Simulation summary

a Si DB backed by three Si atoms near the Si(001)/HfSiO$_4$ interface (0.5 Å into the Si from interface 2, the lower (001) face of Si against HfSiO4, total charge 0, reaction: Si• + H2O → Si-OH + H) was studied in r2SCAN+rVV10 (remark: one path at one site in one model; the released atom ends up bonded, not free; an end point may not be fully relaxed; more than one step, with one saddle converged; the path dips below its start; not checked against measurements), where its forward energy barrier equals 0.85 eV.
Within RPBE, an O-vacancy defect near the SiO$_2$/Si(001) interface, structure 3 (0.9 Å into the Si from interface 1, total charge 0, reaction: among the atoms of Si-Si + NH3, a step that breaks N-H and forms Si-H) (remark: one path at one site in one model; a more direct path may be much lower; not checked against measurements) is found to have a forward energy barrier of 0.66 eV and an activation energy for the reverse reaction, E$_a$,r of 0.72 eV.
an oxygen vacancy near the a-SiO$_2$/β-Ga$_2$O$_3$($\bar{2}$01) interface (6.1 Å into the β-Ga2O3 from interface 1, total charge +2, reaction: H in the O vacancy + H on a nearby anion → the vacancy + H2) was studied in HSE (remark: one path at one site in one model; not checked against measurements), where its forward energy barrier equals 1.14 eV, its activation energy for the reverse reaction, E$_a$,r equals 0.47 eV and its ΔE = E$_{final}$ − E$_{initial}$ equals 0.67 eV.
A Si dangling bond (backed by two Si and one Ge, a model of the Pb1 centre) near the interface of SiO$_2$ on Si$_{0.75}$Ge$_{0.25}$(001) coherently strained to Si (1.0 Å into the Si0.75Ge0.25 from interface 1, total charge 0, reaction: Si-Cl + H2O → Si-OH + HCl) was studied in r²SCAN (remark: one path at one site in one model; an end point may not be fully relaxed; not checked against measurements), where its forward energy barrier equals 1.18 eV, its activation energy for the reverse reaction, E$_a$,r equals 0.67 eV and its ΔE = E$_{final}$ − E$_{initial}$ equals 0.51 eV.
a silicon dangling bond back-bonded to three oxygen atoms near the interface of SiO$_2$ with Si$_{0.5}$Ge$_{0.5}$(001) coherently strained to Si (3.6 Å into the amorphous SiO2 from interface 2, total charge 0, reaction: Si-H → bare Si + H on a nearby anion) was studied in RPBE (remark: one path at one site in one model; the same calculation in HSE06 missed its lab check), where its forward energy barrier equals 3.46 eV, its activation energy for the reverse reaction, E$_a$,r equals 1.18 eV and its ΔE = E$_{final}$ − E$_{initial}$ equals 2.29 eV.
V_N near the interfaces of SiO$_2$ on polar-terminated GaN (5.9 Å into the GaN from interface 2, the N face, (000-1), of GaN against SiO2, total charge +1, reaction: the N vacancy + H2 → 2 H on its cations) was studied in HISS (remark: one path at one site in one model; the H2 is bound to the site; not checked against measurements), where its forward energy barrier equals 0.15 eV, its activation energy for the reverse reaction, E$_a$,r equals 2.20 eV and its ΔE = E$_{final}$ − E$_{initial}$ equals -2.06 eV.
Within r²SCAN, an O vacancy near the interface of Al2O3 on As-terminated GaAs(001) (5.9 Å into the amorphous Al2O3 from interface 1, the upper As-terminated (001) face of GaAs against Al2O3, total charge +1, reaction: H in the O vacancy → the vacancy + H on a nearby anion) (remark: one path at one site in one model; may include a change elsewhere in the stack; not checked against measurements) is found to have a forward energy barrier of 2.68 eV.
Within r²SCAN, the •Ga≡N3 defect near the Al$_2$SiO$_5$/GaN(0001) interface (0.9 Å into the GaN from interface 1, the Ga face, (0001), of GaN against Al2SiO5, total charge 0, reaction: Ga-H + H′2 → Ga-H′ + HH′) (remark: one path at one site in one model; not checked against measurements) is found to have a forward energy barrier of 0.94 eV, an activation energy for the reverse reaction, E$_a$,r of 0.66 eV and a ΔE = E$_{final}$ − E$_{initial}$ of 0.27 eV.